Calculations on the reaction H* + H* → H2(g) (recombinative desorption) at the two atoms of the upper terrace's last dimer (Si-H and Si-H) on otherwise clean Si(001)-2×1 with rebonded SB steps (4.73 nm² cell) with transition-state theory on r2SCAN+rVV10 (remark: this method missed its lab check on barriers; the steps were kept buckled, though a level form with spins is lower in some methods) yield a log10 of the rate constant of crossing the barrier in s⁻¹ (400 °C) of -4.2, a log10 of the rate constant of crossing the barrier in s⁻¹ (600 °C) of -0.1, a log10 of the rate constant of crossing the barrier in s⁻¹ (800 °C) of 2.5 and a log10 of the rate constant of crossing the barrier in s⁻¹ (1000 °C) of 4.2.